crystal	symmetry	functional	highest Ti on-site moment magnitude within atom-centered spheres [μ_B]	highest Ni on-site moment magnitude within atom-centered spheres [μ_B]
monoclinic Ni4 Sb4 Ti1 Zr2	Pm, #6	HSE06	0.67	0.20